[r2SCAN meta-GGA] CaS8Zr4 [R-3m, no. 166]: ρλ product along the least favorable axis = 119 ×10⁻¹⁶ Ω m²